Simulation summary

Q: What does r²SCAN give for Y3FeSe (P21/m)?
A: The min. magnon speed is 2.2 km s⁻¹.